We ran r2SCAN on vacant O site near the boundary between non-crystalline ZrO$_{2}$ and non-crystalline Al$_{2}$O$_{3}$ (1.9 Å into the amorphous Al2O3 from interface 1) (remark: one site in one model; a metastable level in HSE06; includes a wider rearrangement of the stack; the same calculation in HSE06 missed its lab check) and found that its thermodynamic transition level ε(+1/0) relative to the valence band maximum of amorphous ZrO$_{2}$ is 2.46 eV.